Relaxed structures from a DFT study of these cases:
- Ge on Zn's site with added H near the interface of amorphous HfO2 on amorphous InGaZn4O7
- Ge on Zn's site near the interface of amorphous HfO2 on amorphous InGaZn4O7

They can include metastable forms and reference structures, such as a clean host or a free molecule. Learned potentials proposed many of the starting structures, and made any amorphous part.

A periodic cell (Ga11Hf40In11O157Zn44), relaxed in r2SCAN:
263
Lattice="11 0 0 0 11 0 0 0 26.5684" pbc="T T T"
O 4.368 8.596 0.132
O 10.897 7.117 0.571
O 2.916 6.476 0.671
In 1.462 2.522 0.852
O 6.736 8.971 0.944
O 9.691 9.502 0.891
Zn 7.308 7.112 1.143
Zn 0.137 10.788 1.069
O 6.143 5.549 1.322
Zn 5.864 1.798 1.473
O 1.27 4.48 1.495
Zn 2.853 8.37 1.483
O 1.845 9.966 1.479
O 5.147 10.98 1.525
In 7.961 10.511 1.611
O 10.841 1.583 2.02
Zn 4.398 6.013 1.997
Zn 3.303 0.066 2.161
Zn 10.131 7.936 2.215
O 7.78 1.456 2.293
O 2.61 1.868 2.481
O 5.367 3.26 2.601
Zn 5.517 9.15 2.557
O 8.88 4.134 2.685
Zn 6.904 4.374 2.715
Ga 9.278 2.369 2.78
O 8.39 7.258 2.799
O 4.224 7.798 2.892
Zn 1.443 5.18 3.248
O 3.425 5.424 3.634
O 7.031 9.971 3.605
Zn 0.959 1.847 3.72
O 0.086 6.516 3.663
In 3.714 3.217 3.775
O 10.23 9.181 3.936
O 3.97 10.574 4.004
In 9.018 5.721 4.146
Zn 5.759 0.217 4.443
O 9.934 1.879 4.518
O 1.695 3.529 4.457
O 2.162 8.352 4.547
Zn 8.186 8.726 4.528
O 7.072 4.881 4.636
Ga 3.594 7.046 4.645
Ga 0.38 7.959 4.792
Zn 10.116 10.945 4.763
O 1.248 0.305 5.081
O 5.014 2.056 5.054
Ga 2.709 10.026 5.157
Zn 6.355 3.361 5.498
O 8.255 7.204 5.695
O 5.026 7.396 5.746
Zn 1.031 4.708 5.944
O 10.029 4.968 5.878
Zn 9.54 3.072 6.12
Zn 6.507 6.152 6.113
O 8.862 10.376 6.136
O 2.374 6.111 6.287
O 5.972 10.824 6.426
Ga 1.163 1.367 6.632
O 0.078 7.94 6.595
Zn 4.67 1.31 6.803
O 7.755 2.403 6.751
O 0.44 3.009 6.925
O 5.343 4.518 6.871
Zn 5.279 8.957 6.895
O 3.237 9.48 6.869
Ga 7.654 0.481 6.981
O 2.83 1.143 7.382
In 9.448 6.586 7.362
Zn 10.192 9.562 7.418
Zn 3.726 5.34 7.501
Zn 1.986 7.671 7.607
O 0.068 0.32 7.687
O 7.614 5.543 7.985
In 6.582 3.67 8.429
Ga 2.638 10.477 8.437
O 5.215 2.055 8.524
O 6.258 8.346 8.48
Zn 0.645 3.9 8.72
O 10.716 5.596 8.736
O 7.635 0.248 8.797
O 9.385 8.388 8.784
O 2.612 4.136 8.863
O 3.503 6.932 8.904
O 1.424 9.123 8.851
Zn 3.302 2.341 9.211
Ga 0.19 0.933 9.433
O 4.196 10.356 9.484
Zn 5.738 0.559 9.633
In 6.697 6.479 9.623
O 1.999 0.79 9.822
O 10.685 2.622 9.808
Zn 4.553 8.432 9.789
In 7.695 9.331 9.874
O 5.362 4.846 9.987
O 10 10.916 10.343
O 7.386 3.083 10.42
In 3.267 5.475 10.429
In 10.955 8.963 10.381
Zn 8.251 1.304 10.489
Ga 10.321 5.941 10.48
O 8.454 6.118 10.861
O 6.209 7.975 11.007
O 4.048 2.05 11.073
O 0.616 7.104 11.092
O 6.812 10.963 11.178
Zn 5.582 3.321 11.332
O 8.999 8.874 11.533
In 3.242 10.914 11.49
Zn 8.442 4.262 11.605
O 10.429 4.563 11.725
Zn 10.783 2.644 11.759
O 3.876 8.932 11.755
O 1.344 9.879 11.935
O 2.202 4.493 12.022
O 3.933 6.424 12.185
Zn 2.178 8.035 12.217
O 9.128 1.596 12.333
Zn 2.657 2.633 12.264
Zn 9.463 10.633 12.276
Zn 8.305 7.376 12.521
Ga 5.103 7.782 12.619
O 1.023 1.757 12.938
Zn 0.649 5.456 13.036
Zn 6.301 10.888 13.041
O 5.247 3.868 13.178
O 4.349 0.391 13.341
Zn 3.577 4.995 13.463
O 6.593 6.994 13.461
O 8.265 4.123 13.553
Zn 1 10.785 13.71
O 1.488 7.12 13.766
Ga 8.414 2.307 13.925
Zn 6.533 5.051 13.939
O 9.586 6.692 13.882
O 10.169 9.944 13.935
O 6.716 1.639 13.958
O 3.04 2.835 14.261
Zn 10.842 8.114 14.296
O 7.151 9.622 14.279
O 0 4.243 14.605
O 4.531 8.221 14.585
Hf 4.933 2.216 14.692
Hf 1.169 2.623 14.944
O 2.135 9.618 14.886
Zn 4.027 10.18 14.885
O 3.147 5.584 15.224
O 9.441 1.552 15.258
Hf 9.333 5.244 15.283
Hf 8.753 10.299 15.416
Hf 6.571 7.834 15.479
O 1.038 0.802 15.573
O 7.319 5.867 15.58
Hf 2.591 7.548 15.56
O 5.143 3.749 16.026
O 4.72 0.735 16.084
O 8.467 8.349 16.139
O 8.222 3.752 16.217
O 0.673 7.827 16.173
O 7.559 0.492 16.56
O 10.284 9.945 16.667
O 1.862 3.286 16.757
O 5.867 9.178 16.931
Hf 1.354 10.26 16.879
Hf 3.386 4.647 17
O 5.528 6.653 16.956
O 9.774 5.998 17.098
O 3.043 9 17.091
Hf 8.746 2.091 17.241
Hf 6.633 4.761 17.335
Hf 10.135 7.978 17.486
O 2.987 6.521 17.622
Hf 5.852 0.12 17.668
O 1.926 0.718 18.106
O 10.24 3.518 18.104
Hf 4.538 8.007 18.086
O 10.162 1.02 18.318
O 7.233 2.912 18.331
Hf 0.899 2.327 18.524
O 4.832 4.407 18.467
O 0.486 9.241 18.638
O 7.676 5.856 18.753
O 8.796 8.662 18.949
O 7.473 0.328 19.027
O 4.782 9.926 18.987
O 5.084 1.559 19.206
O 2.247 3.948 19.188
Hf 9.542 5.128 19.185
O 0.185 6.652 19.251
Hf 9.307 10.632 19.591
O 5.574 7.428 19.805
Hf 4.165 3.315 20.051
Hf 7.172 2.036 20.318
Hf 1.63 5.599 20.296
Hf 7.623 7.681 20.276
O 8.604 3.649 20.406
Hf 1.111 8.84 20.436
O 0.583 2.051 20.526
Hf 4.348 0.033 20.553
O 2.671 7.477 20.577
O 2.394 10.361 20.616
O 10.849 4.665 20.844
O 8.938 1.14 20.872
O 8.913 6.407 20.98
O 10.84 10.365 21.046
O 3.289 1.745 21.124
O 5.85 3.459 21.108
O 3.48 4.959 21.255
O 8.296 9.527 21.292
O 6.125 0.556 21.45
Hf 9.946 2.76 21.617
Hf 4.643 7.371 21.656
Hf 1.558 0.802 21.856
O 4.681 9.449 21.858
O 10.941 7.948 22.045
O 6.663 7.974 22.148
O 1.334 5.88 22.395
O 5.688 5.881 22.636
Hf 10.082 5.933 22.578
O 7.807 2.545 22.687
Hf 6.562 10.031 22.692
Hf 9.868 9.845 22.85
O 1.653 3.175 22.93
O 10.807 1.151 22.973
Hf 6.487 4.068 23.001
O 1.547 9.693 23.002
Hf 2.886 4.595 23.199
O 10.229 3.952 23.271
O 3.522 7.31 23.361
O 8.192 5.468 23.482
Hf 1.493 7.684 23.492
O 8.256 10.857 23.568
O 4.58 3.456 23.65
O 8.843 8.19 23.74
O 2.399 0.945 23.766
Hf 7.045 7.088 24.101
O 5.694 0.601 24.248
Hf 0.466 2.466 24.527
O 10.909 6.713 24.519
O 6.044 8.905 24.497
Hf 7.713 1.474 24.667
O 10.723 9.675 24.756
Hf 4.047 1.85 24.883
O 2.403 5.676 24.87
O 7.134 3.553 25.005
Zn 9.076 4.107 24.971
Hf 1.806 10.422 25
O 9.497 2.073 25.145
O 5.548 6.096 25.247
O 2.099 8.408 25.299
Hf 3.863 7.147 25.484
O 2.352 2.921 25.551
Hf 9.8 8.105 25.675
O 3.627 0.006 25.79
O 10.936 4.099 25.787
O 8.12 7.041 25.917
O 0.797 0.883 26.046
Hf 5.532 10.167 26.092
O 7.269 0.355 26.317
Zn 5.869 4.389 26.3
O 5.057 2.595 26.416
Hf 1.048 5.649 26.441
